Calculated properties

paraguanajuatite (Bi2Se3) was studied in LDA (remark: doubtful: the gap is so narrow that the bands may be crossed or inverted), where its theoretical electronic band gap equals 0.04 eV. Measurements on it find a band gap of 0.27 eV (tetradymite, 298 K). Ba2MnIr4Ge4 (space group Cmcm) was studied in GGA-PBE, where its maximum spin magnetic moment on a single atom equals 4.030 μB. Within revPBE, trigonal KZnLaH6 (space group P3m1, no. 156) is found to have an effective mass of electrons of 0.63 m_0. cubic Mg7Mn (space group Fm-3m, no. 225) was studied in MACE-MPA-0 (machine-learned potential) (remark: not the ground state), where its isotropic shear modulus μ (Hill approximation) equals 19.64 GPa, its Hill Young's modulus EH equals 51.20 GPa, its elastic constant C11 equals 54.96 GPa, its elastic constant C12 equals 37.59 GPa, its elastic constant C44 equals 33.60 GPa and its polycrystalline Poisson's ratio ν (Hill average) equals 0.303. A 2D sheet of MnPS3 (with the lattice vectors of MnPSe3) was studied in GGA-PBEsol, where its ionization potential equals 5.40 eV. Within GGA-PBE, rhombohedral Li2PTaO6 (space group R3, no. 146) is found to have a theoretical Eg^dir of 3.491 eV. A 2D sheet of ordered InSe0.5S0.5 was studied in GLLB-SC, where its theoretical Eg^dir equals 3.193 eV. Within rev-vdW-DF2, rhombohedral SnPb2Sb2Te6 (space group R3m, no. 160) is found to have a ρ of 6.900 g cm⁻³, an average nearest-neighbor distance of 3.054 Å, an a-axis length of 4.439 Å, a c-axis lattice parameter of 65.24 Å and a mean Pb-site bond distance (CN = 3) of 3.059 Å.